Computed values

According to MGGAC, a slab cut parallel to the (100) plane of Mo4 W5 (thickness ≈ 9 Å, Ta substituted for the outermost W) (remark: doubtful) has an electronic density of states near the Fermi level (within about 0.2 eV) of 0.716 states/eV per atom.
At the HISS level, C2 F1 Sc4 in R-3m, rhombohedral shows an electronic density of states near the Fermi level (within about 0.2 eV) of 0.422 states/eV per atom.
At the DFT-PBEsol level, a (110)-oriented surface of Ag1 Cu1 La1 Y1 in F-43m, cubic (thickness t = 7.6 Å) shows an electronic density of states near the Fermi level (within about 0.2 eV) of 1.105 states/eV per atom.
According to HSEsol+SOC, LaZnAl in Imm2 has an electronic density of states near the Fermi level (within about 0.2 eV) of 0.378 states/eV per atom.
At the SCAN+rVV10 level, a (100)-oriented surface of Si2 Zr1 in Cmcm, orthorhombic (thickness t = 3.7 Å) (remark: doubtful) shows an electronic density of states near the Fermi level (within about 0.2 eV) of 0.717 states/eV per atom.
At the DFT-PBEsol level, C1 Hf1 S1 Zr1 in R3m, rhombohedral shows an electronic density of states near the Fermi level (within about 0.2 eV) of 0.098 states/eV per atom, a shear modulus (VRH average) of 132.6 GPa, an isotropic Young's modulus in the Voigt–Reuss–Hill (VRH) scheme of 321.1 GPa, a C11 of 338.6 GPa, a C12 of 89.61 GPa and a C13 of 115.2 GPa.
At the mBEEF level, a (100)-oriented surface of Ge1 O1 Sc1 in P4/nmm, tetragonal (thickness t = 3.7 Å) (remark: doubtful) shows an electronic density of states near the Fermi level (within about 0.2 eV) of 0.443 states/eV per atom.
According to DFT-HSE06, a (10-10)-oriented surface of Ag3 Pt2 Sc3 in P-62m, hexagonal (thickness t = 18.8 Å) has an electronic density of states near the Fermi level (within about 0.2 eV) of 0.533 states/eV per atom.